triclinic C10H13Cl2N3O4 in P-1 by r²SCAN+rVV10 shifted to the HSE06 gap => onset of direct absorption at 1 per μm 4.38 eV, calculated onset above band gap 0.08 eV, onset of direct absorption at 10 per μm 4.51 eV, direct absorption at 589 nm 0.00 per μm, efficiency of an ideal solar cell 0.5 μm thick by direct absorption 0.0 %
Ca4Mg3FeSi8O24 in P1 by r²SCAN+U shifted to the HSE06 gap => onset of direct absorption at 1 per μm 6.37 eV, calculated onset above band gap 2.44 eV, onset of direct absorption at 10 per μm 7.28 eV, direct absorption at 589 nm 0.00 per μm, efficiency of an ideal solar cell 0.5 μm thick by direct absorption 0.0 %
monoclinic PaSr2Cs3Se6 in C2/m by r²SCAN+rVV10 shifted to the HSE06 gap => onset of direct absorption at 1 per μm 3.24 eV, calculated onset above band gap 0.25 eV, onset of direct absorption at 10 per μm 3.31 eV, direct absorption at 589 nm 0.00 per μm, efficiency of an ideal solar cell 0.5 μm thick by direct absorption 3.2 %
monoclinic MoO2H in P21/m by r²SCAN+U+rVV10 shifted to the HSE06 gap => onset of direct absorption at 1 per μm 3.40 eV, calculated onset above band gap 0.51 eV, onset of direct absorption at 10 per μm 4.03 eV, direct absorption at 589 nm 0.00 per μm, efficiency of an ideal solar cell 0.5 μm thick by direct absorption 3.0 %
Cs2KAsO4 in P21/m by r²SCAN shifted to the HSE06 gap => onset of direct absorption at 1 per μm 6.13 eV, calculated onset above band gap 0.69 eV, onset of direct absorption at 10 per μm 6.74 eV, direct absorption at 589 nm 0.00 per μm, efficiency of an ideal solar cell 0.5 μm thick by direct absorption 0.0 %
tetragonal GaFe4Y3O12 in I-42d by r²SCAN+U shifted to the HSE06 gap => onset of direct absorption at 1 per μm 4.06 eV, calculated onset above band gap 0.41 eV, onset of direct absorption at 10 per μm 4.22 eV, direct absorption at 589 nm 0.00 per μm, efficiency of an ideal solar cell 0.5 μm thick by direct absorption 0.0 %
K2AgI3 in Pnma by r²SCAN+rVV10 shifted to the HSE06 gap => onset of direct absorption at 1 per μm 3.79 eV, calculated onset above band gap 0.04 eV, onset of direct absorption at 10 per μm 4.43 eV, direct absorption at 589 nm 0.00 per μm, efficiency of an ideal solar cell 0.5 μm thick by direct absorption 0.3 %
Ac2BrF5 in Immm by r²SCAN shifted to the HSE06 gap => onset of direct absorption at 1 per μm 6.85 eV, calculated onset above band gap 0.17 eV, onset of direct absorption at 10 per μm 7.42 eV, direct absorption at 589 nm 0.00 per μm, efficiency of an ideal solar cell 0.5 μm thick by direct absorption 0.0 %
orthorhombic AlBiBa2S5 in Pnma by r²SCAN+rVV10 shifted to the HSE06 gap => onset of direct absorption at 1 per μm 3.63 eV, calculated onset above band gap 0.31 eV, onset of direct absorption at 10 per μm 3.78 eV, direct absorption at 589 nm 0.00 per μm, efficiency of an ideal solar cell 0.5 μm thick by direct absorption 0.8 %
ErCu(TeO3)2Br in P21/c by r²SCAN shifted to the HSE06 gap (remark: 4f levels left out) => onset of direct absorption at 1 per μm 3.54 eV, calculated onset above band gap 0.07 eV, onset of direct absorption at 10 per μm 3.62 eV, direct absorption at 589 nm 0.00 per μm, efficiency of an ideal solar cell 0.5 μm thick by direct absorption 1.0 %
trigonal VNpCsBr6 in P312 by r²SCAN+U+rVV10 shifted to the HSE06 gap => onset of direct absorption at 1 per μm 4.42 eV, calculated onset above band gap 0.67 eV, onset of direct absorption at 10 per μm 4.99 eV, direct absorption at 589 nm 0.00 per μm, efficiency of an ideal solar cell 0.5 μm thick by direct absorption 0.0 %
orthorhombic K3NpO6H2 in Pccn by r²SCAN shifted to the HSE06 gap + spin-orbit coupling => onset of direct absorption at 1 per μm 3.71 eV, calculated onset above band gap 0.46 eV, onset of direct absorption at 10 per μm 4.70 eV, direct absorption at 589 nm 0.00 per μm, efficiency of an ideal solar cell 0.5 μm thick by direct absorption 1.1 %